Calculated properties

An O atom (bonded to 1 In and 3 Zn at 1.94 to 2.16 Å) in amorphous In-Ga-Zn oxide (In:Ga:Zn = 2:1:3) (defect-free, quenched sample 3) was studied in DFT-r2SCAN (remark: such values missed their lab check; a learned potential made the glass; the sign means little, as η is near 1), where its quadrupole coupling C_Q of ¹⁷O equals -1.83 MHz and its field-gradient asymmetry η equals 0.98.
Within harmonic transition-state theory on optB88-vdW//rev-vdW-DF2, the reaction SiH3N(CH3)2* → N(CH3)2* + SiH3* on Si-terminated Mo3Si(110) precovered with 3.7 PF3 per nm² (1.35 nm² cell) (remark: the same calculation in rev-vdW-DF2 missed its lab check on clean surfaces' barriers; the layer rearranges into a higher form than its reference, and a lower one may exist; may be too fast, as any rise to the separated fragments isn't counted) is found to have a log10 of the forward rate constant in s⁻¹ (200 °C) of 0.7, a log10 of the forward rate constant in s⁻¹ (300 °C) of 3.1 and a log10 of the forward rate constant in s⁻¹ (400 °C) of 4.8.